Computed values

Q: What does r2SCANh give for Cu2CdO4 (space group No. 88)?
A: The ΔEf is -0.82 eV/atom.

Q: What does r2SCAN meta-GGA give for Zr4GaC2 (space group No. 194)?
A: The ΔEf is -0.78 eV/atom.

Q: What does r2SCAN+rVV10 give for α-cuprous tetrachloroaluminate?
A: The ΔEf is -1.44 eV/atom.

Q: What does r2SCAN+D4 give for Cd3I2 (space group Fddd)?
A: The ΔEf is -0.27 eV/atom.

Task: estimate the r2SCAN0 result for YZrF7 (space group P21).
Answer: ΔEf -4.35 eV/atom

Q: What does HSE06+D3 give for Mo2Te3Se (space group P3m1)?
A: The ΔEf is -0.43 eV/atom.

Task: estimate the r2SCAN+rVV10 result for Ag2MgSiSe4 (space group No. 7).
Answer: ΔEf -0.60 eV/atom

Task: estimate the r2SCAN meta-GGA result for manganese tungsten oxide (space group No. 13).
Answer: ΔEf -2.30 eV/atom
Experiment gives MnWO4 (P2/c) a formation enthalpy of -1305 kJ/mol (monoclinic, 298 K).